Calculated properties

Crystal; Case; Functional; Remark; Initial-state In 1s core-level shift (CLS) from the mean In binding energy in the defect-free film [eV]; Initial-state ΔBE(In 1s) vs. the same atom without the defect [eV]
amorphous InGaZnO4; "In atom (bonded to 6 O; 3.54 Å from the defect) at interstitial H (charge -1; as a hydroxyl; nearest metals Zn at 2.4 Å, Ga at 2.6 Å, In at 2.6 Å, In at 2.9 Å and Zn at 3.2 Å)"; DFT-r2SCAN; "not checked against measurements; a learned potential made the glass; it may ionize in a larger cell; metals trap two of the electrons, and in HSE06 such forms are almost never as stable as charge +1; includes a lasting rearrangement of the glass; without the cell's charged background, about 0.2 eV higher per unit of positive charge; with the core hole its sign may differ"; -0.17; -0.14